Simulation summary

Calculations on Pb2SnZn6Sc6 (space group C2/m) with r²SCAN yield a mean distance from the Pb site to its 2 nearest neighbours of 2.814 Å.